DFT results

Task: estimate the TM result for monoclinic intermetallic TiAu4 [No. 12].
Answer: density of states within about 0.4 eV of the Fermi level 0.709 states/eV per atom

Q: What does DFT-PBEsol give for a neutral As vacancy in La2AsTe [R-3m] (28-atom cell)?
A: The density of states within about 0.4 eV of the Fermi level is 0.512 states/eV per atom.

Q: What does DFT-PBEsol give for a sheet of NbPtSSeTe2?
A: The density of states within about 0.4 eV of the Fermi level is 0.500 states/eV per atom and the energy of mixing from NbPtSe2Te2 and NbPtS2Te2 as such sheets is 4.003 meV/atom.

Q: What does DFT-PBEsol give for the neutral Si vacancy (V_Si) (site 4 of 4) in monoclinic cobalt nickel silicide (Co3NiSi8) [No. 12] (36-site supercell)?
A: The density of states within about 0.4 eV of the Fermi level is 0.300 states/eV per atom.

Q: What does DFT-PBEsol give for monoclinic titanium nickel germanide (Ti5Ni5Ge6) [No. 6]?
A: The density of states within about 0.4 eV of the Fermi level is 0.686 states/eV per atom.

Q: What does DFT-PBEsol give for Ge substituting for As (next to 4 Y and 2 Zr) in Y3ZrAs4 [Cmmm] (1 in 16)?
A: The density of states within about 0.4 eV of the Fermi level is 0.237 states/eV per atom.

Task: estimate the DFT-r2SCAN result for Ba2Ni2As2N [P-1].
Answer: density of states within about 0.4 eV of the Fermi level 0.584 states/eV per atom

Task: estimate the DFT-PBEsol result for C substituting for N (C_N) (site 1 of 2) in monoclinic scandium hafnium nitride (ScHf5N6) [No. 12] (1 out of 18).
Answer: density of states within about 0.4 eV of the Fermi level 0.276 states/eV per atom

Q: What does DFT-r2SCAN give for a neutral In-on-Au antisite defect (In_Au) (next to 2 Au, 2 In and 4 Sb) in monoclinic indium gold antimonide (InAu2Sb) [No. 6] (32-site supercell)?
A: The density of states within about 0.4 eV of the Fermi level is 0.366 states/eV per atom.

Task: estimate the DFT-r2SCAN result for Mn substituting for Si in A15 Mo3Si [Pm-3n] (1 in 8).
Answer: density of states within about 0.4 eV of the Fermi level 0.478 states/eV per atom, spin polarisation near the Fermi level -1.27 %, net spin moment of the cell 3.774 μB and largest spin moment on one atom 3.492 μB

Task: estimate the r²SCAN+SOC result for a neutral Si vacancy in Hf4SiC2 [P21/m] (28-atom cell).
Answer: density of states within about 0.4 eV of the Fermi level 0.435 states/eV per atom

Q: What does DFT-PBEsol give for Co substituting for Ru (Co_Ru) in skutterudite BaRu4Sb12 (1 out of 8)?
A: The density of states within about 0.4 eV of the Fermi level is 0.538 states/eV per atom.

Q: What does DFT-HSE06 give for tetragonal intermetallic Ir5Rh4Co [No. 123]?
A: The density of states within about 0.4 eV of the Fermi level is 0.751 states/eV per atom, the spin polarisation near the Fermi level is 0.16 % and the largest spin moment on one atom is 2.336 μB.

Task: estimate the DFT-PBEsol result for a neutral Mg-on-Zn antisite defect (Mg_Zn) (8-fold site) in hexagonal intermetallic BaMg6Zn4 [No. 187] (33-site supercell).
Answer: density of states within about 0.4 eV of the Fermi level 0.417 states/eV per atom

Task: estimate the DFT-r2SCAN result for Si substituting for As (Si_As) (site 1 of 3) in orthorhombic lanthanum rhodium cobalt arsenide (La2RhCo3As4) [No. 21] (1 out of 12).
Answer: density of states within about 0.4 eV of the Fermi level 0.569 states/eV per atom, spin polarisation near the Fermi level -1.09 %, net spin moment of the cell 3.791 μB and largest spin moment on one atom 1.394 μB

Task: estimate the DFT-HSE06 result for hexagonal intermetallic VCrIr6 [No. 187].
Answer: density of states within about 0.4 eV of the Fermi level 0.447 states/eV per atom

Task: estimate the DFT-r2SCAN result for η-Ti3N2 [R-3m].
Answer: density of states within about 0.4 eV of the Fermi level 0.470 states/eV per atom

Q: What does DFT-HSE06 give for triclinic platinum gold tin antimonide (PtAu5Sn6Sb6) [No. 1] (far configuration) (remark: doubtful)?
A: The density of states within about 0.4 eV of the Fermi level is 0.424 states/eV per atom.

Q: What does r²SCAN+SOC give for a neutral Ca-on-Au antisite defect (Ca_Au) in orthorhombic intermetallic CaAuAl [No. 62] (24-site supercell)?
A: The density of states within about 0.4 eV of the Fermi level is 0.449 states/eV per atom.

Task: estimate the r²SCAN+SOC result for the neutral W vacancy (V_W) (site 2 of 3) in trigonal S7SeSnW3 [No. 156] (36-site supercell).
Answer: density of states within about 0.4 eV of the Fermi level 0.092 states/eV per atom

Q: What does optB88-vdW give for B2 FeSi?
A: The density of states within about 0.4 eV of the Fermi level is 0.503 states/eV per atom.

Q: What does r²SCAN+rVV10 give for monoclinic intermetallic Ru2Co3Ni [No. 6]?
A: The density of states within about 0.4 eV of the Fermi level is 1.016 states/eV per atom, the spin polarisation near the Fermi level is -27.13 % and the largest spin moment on one atom is 1.986 μB.

Task: estimate the N12 result for Al substituting for Ge (Al_Ge) in cubic strontium platinum germanide (SrPt4Ge12) [No. 204] (1 out of 24).
Answer: density of states within about 0.4 eV of the Fermi level 0.471 states/eV per atom

Q: What does TM give for a neutral Bi-on-Au antisite in PdAuBi6 [R-3] (32-atom cell)?
A: The density of states within about 0.4 eV of the Fermi level is 0.533 states/eV per atom.

Q: What does DFT-r2SCAN give for a neutral Ti-on-Pd antisite defect (Ti_Pd) in tetragonal intermetallic Ti3Ir2Pd [No. 123] (24-site supercell)?
A: The density of states within about 0.4 eV of the Fermi level is 1.016 states/eV per atom.

Q: What does DFT-r2SCAN give for the neutral Sc vacancy (V_Sc) (site 1 of 2) in tetragonal scandium indium sulfide (Sc8InS4) [No. 87] (26-site supercell)?
A: The density of states within about 0.4 eV of the Fermi level is 0.694 states/eV per atom.

Q: What does DFT-HSE06 give for Be substituting for Ge (site 1 of 2) in Pt2Ge [P31m] (1 in 9)?
A: The density of states within about 0.4 eV of the Fermi level is 0.251 states/eV per atom.

Q: What does DFT-r2SCAN give for Si8CGe7 [Pm]?
A: The density of states within about 0.4 eV of the Fermi level is 0.058 states/eV per atom.

Q: What does DFT-PBEsol give for the neutral Zn vacancy (V_Zn) (site 2 of 3) in monoclinic intermetallic MgAu6Zn5 [No. 12] (24-site supercell) (remark: doubtful)?
A: The density of states within about 0.4 eV of the Fermi level is 0.250 states/eV per atom.

Task: estimate the DFT-HSE06 result for Ti8SiC3 [R-3m].
Answer: density of states within about 0.4 eV of the Fermi level 0.428 states/eV per atom

Task: estimate the GAM result for trigonal intermetallic Ti2Pd3In [No. 164].
Answer: density of states within about 0.4 eV of the Fermi level 1.193 states/eV per atom

Q: What does DFT-r2SCAN give for Cu substituting for Ge (Cu_Ge) in trigonal barium gallium germanide (BaGa2Ge2) [No. 164] (Cu doping level: 16.7%)?
A: The density of states within about 0.4 eV of the Fermi level is 0.297 states/eV per atom.